DFT results

## Hg₅At₂ in C2/m
r2SCAN+rVV10 results
formation energy: -0.09 eV per atom

## Sc₃Cu₄Ga₄ in Immm
DFT-r2SCAN results
formation energy: -0.46 eV per atom

## Pd2IrO6 in Pnnm
DFT-r2SCAN results
formation energy: -0.63 eV per atom

## Na₃PaNp₃S₈ in R3̄m
DFT-r2SCAN results
formation energy: -1.92 eV per atom

## K₂NHS₂O₆ in C2/c
DFT-r2SCAN results
formation energy: -1.52 eV per atom

## CaHfF₆ in Cmme
DFT-r2SCAN results
formation energy: -4.15 eV per atom

## Fe₄NiPd₂Pt₂ in C2/m
DFT-r2SCAN results
formation energy: -0.17 eV per atom

## Ac₃O₄Br in Cmcm
DFT-r2SCAN results
formation energy: -3.48 eV per atom

## Ba2SnTe2Se2 in P21/m
r2SCAN+rVV10 results
formation energy: -1.48 eV per atom

## Ac₅Pd₂O₁₂ in C2/m
DFT-r2SCAN results
formation energy: -2.59 eV per atom

## WAl₂ in Cmcm
DFT-r2SCAN results
formation energy: -0.13 eV per atom

## BeAsH in Pmc2₁
DFT-r2SCAN results
formation energy: -0.12 eV per atom